## bare Pt(111), surface Pt atom (bonded to 9 Pt, and to Cl of the adsorbate; level with the adsorbate-free surface's top heavy atom) beside reacted SiHCl3 (split into Cl3Si (on Pt) and H (on Pt)), coverage 0.94 per nm²
PBEsol ΔSCF on r2SCAN+rVV10 geometries results
remark: its lab check passed, but had no case like this; other products may be lower
Pt 4f7/2 BE (vs. EF, one-point calibration to experiment): 70.85 eV
XPS chemical shift of Pt 4f7/2 from the substrate component: -0.21 eV

## Ru(0001), with a quarter layer of O in hcp hollows (2×2), Pt atom (bonded to 4 C, and to 3 Ru of the surface) of intact adsorbed Pt(MeCp)Me3, coverage 0.99 per nm²
r2SCAN ΔSCF on r2SCAN+rVV10 geometries results
remark: its lab check passed, but had no case like this; partly dissociated, with a bond stretched by over 18%; its calibration, in a metal, may not carry over; less sure for a transition metal in a compound
Pt 4f7/2 BE (vs. EF, one-point calibration to experiment): 72.29 eV